compound; space group; case; functional; remark; result
CoPtAl2; P21, No. 4; -; DFT-PBEsol; -; "mixing enthalpy with respect to P213 PtAl and P213 CoAl 25.14 meV atom⁻¹; Poisson's ratio (Voigt–Reuss–Hill average) 0.316; longitudinal acoustic velocity (polycrystalline average) 5.387 km s⁻¹; speed of sound (shear waves, polycrystal) 2.796 km s⁻¹; Debye temperature Θ_D from the average sound velocity 394.0 K"
NbRu2Al; Fm-3m, No. 225; +1.5% biaxial strain in the (001) plane, other dimensions held; DFT (r2SCAN); -; "electronic density of states near the Fermi level (within about 0.2 eV) 0.039 states/eV per atom; strain energy per atom 11.63 meV atom⁻¹; mean in-plane stress σ_∥ (positive = tensile) 8.245 GPa"
Ti2Mo2Rh; I4/mmm, No. 139; -; PET-OMat-S (machine-learned potential); -; "G_VRH 84.51 GPa; VRH Young's modulus 221.2 GPa; elastic stiffness constant C11 313.9 GPa; elastic stiffness constant C12 146.2 GPa; elastic stiffness constant C13 120.6 GPa; elastic stiffness constant C33 331.2 GPa"
KRbNaInF6; F-43m; -; PET-MAD-S 1.6 (machine-learned potential); -; volume 15.9 Å3/atom
MgY2GeO6; R-3, No. 148; -; GW (G₀W₀@HSE06); -; calculated minimum direct band gap 7.611 eV
Sn2SeS3; R-3m, No. 166; -; PET-OMAD-S (machine-learned potential); -; enthalpy of formation -0.41 eV/atom
CaNbVO6; Cm, No. 8; -; DFT (r2SCAN); -; "density 3.976 g/cm^3; average nearest-neighbor distance 1.854 Å; lattice constant a 9.645 Å; b 3.712 Å; lattice parameter c 7.180 Å; lattice parameter β (conventional cell) 114.6 °"
FeNi5; Cmmm, No. 65; -; DFT (LDA); -; "electronic density of states near the Fermi level (within about 0.2 eV) 1.051 states/eV per atom; spin polarization P close to the Fermi level -67.60 %; largest local magnetic moment (spin contribution) 2.691 μ_B"
Na3TiCo2O6; C2/m, No. 12; -; DFT (r2SCAN); doubtful: the cell and its end members may not have kept one structure; mixing enthalpy with respect to R-3m NaCoO2 and R-3m NaTiO2 -55.67 meV atom⁻¹
BaMgPdCd; Cm, No. 8; -; HSE12s; -; calculated electronic band gap 0.00 eV
Mg2Hg2SSe3; P3m1; -; r2SCAN+D3(BJ); -; enthalpy of formation -0.86 eV/atom
TaNb5S6; P-31m, No. 162; -; DFT (LDA); -; volume 14.8 Å3/atom
Be2CdHgS4; I-4; -; MACE-MPA-0+D3(BJ) (machine-learned potential); without LO-TO splitting; maximum zone-center phonon frequency (no LO-TO splitting) 498 cm-1
In4Al2P3Sb3; P3m1, No. 156; -; AM05; -; enthalpy of formation -0.13 eV/atom
Mg2CdZnO4; P-4m2, No. 115; at 4 GPa; DFT (r2SCAN); -; "lattice constant a 3.276 Å; lattice parameter c 9.298 Å; density 4.832 g/cm^3; average nearest-neighbor distance 1.982 Å; distance from magnesium to the closest atom in its first coordination shell 1.951 Å; maximum first-shell bond length around magnesium 1.951 Å"
GeSi2; I41/amd, No. 141; +1.6% biaxial strain in the (001) plane; GFN1-xTB (tight binding); -; "strain energy per atom 4.141 meV atom⁻¹; mean in-plane stress σ_∥ (positive = tensile) 1.789 GPa"